Simulation summary

compound, system, functional, remark, dissociation energy at 0 K [eV]
gas-phase dissociation SnCl2(NMe2)2⁺ → SnCl2(NMe2) + NMe2⁺ (rearranged), -, ωB97M-V//ωB97X-D3(BJ), not checked against measurements, 0.07
gas-phase dissociation Ni(CO)2(NCMe)⁺ (rearranged) → Ni(CO)2⁺ + MeCN, NCMe: acetonitrile, ωB97M-V//ωB97X-D3(BJ), "not checked against measurements; unsure, as CCSD(T) disagrees; the double hybrid and the other functionals disagree", 1.94
gas-phase dissociation W(CO)5(thf)⁺ → W(CO)5 + THF⁺, thf: tetrahydrofuran, ωB97M-V//ωB97X-D3(BJ), not checked against measurements; far from the other functionals, 3.62
gas-phase dissociation BMe3(SMe2)⁺ → BMe2(SMe2) + CH3⁺, -, ωB97M-V//ωB97X-D3(BJ), not checked against measurements, 5.13
gas-phase dissociation PH2(NMe2)⁺ → PH2 + NMe2⁺ (rearranged), -, ωB97M-V//ωB97X-D3(BJ), not checked against measurements, 0.75
gas-phase dissociation Mg(OH)(hfac)⁺ → Mg(OH)⁺ + hfac, hfac: hexafluoroacetylacetonato, ωB97M-V//ωB97X-D3(BJ), not checked against measurements, 2.91
the gas-phase dissociation MoCl5(NiPr2)⁻ → MoCl4(NiPr2) + Cl⁻, -, ωB97M-V//ωB97X-D3(BJ), not checked against measurements, 1.65
gas-phase dissociation ScPhCl2⁺ (rearranged) → ScPhCl⁺ + Cl, -, ωB97M-V//ωB97X-D3(BJ), not checked against measurements, 3.32
the gas-phase dissociation Ti(NMe2)3(O2CH)⁺ → Ti(NMe2)3 + O2CH⁺ (rearranged), -, ωB97M-V//ωB97X-D3(BJ), not checked against measurements, 5.47
gas-phase dissociation SeCl(NEt2)⁻ (in loosely held pieces) → Se(NEt2) + Cl⁻, -, ωB97M-V//ωB97X-D3(BJ), not checked against measurements, 0.72
gas-phase dissociation CrO2(OEt)2⁺ → CrO(OEt)2⁺ + O, -, ωB97M-V//ωB97X-D3(BJ), not checked against measurements; the double hybrid and the other functionals disagree; the ion is at best metastable, 2.64
gas-phase dissociation Hf(vinyl)(NMe2)3⁻ → Hf(NMe2)3 + C2H3⁻, -, ωB97M-V//ωB97X-D3(BJ), not checked against measurements; the ion is at best metastable, 2.87